Within r²SCAN ΔSCF on HSE06 geometries, a Ga atom (bonded to 4 O at 1.81 to 1.93 Å; 3.2 Å from the defect's centre; 3.6 Å into the amorphous InGaZnO4 from the interface) at an O vacancy (charge +2; 1.3 Å into the amorphous InGaZnO4 from the interface) in a stack of SiO<sub>2</sub> on InGaZnO<sub>4</sub> (both amorphous) (remark: atoms' shifts narrowly missed their lab check; one small model of the interface; includes a wider rearrangement of the stack; atoms move off their sites) is found to have a gallium 2p binding energy minus its average over the interior of the amorphous InGaZnO<sub>4</sub> lacking the defect of 0.39 eV.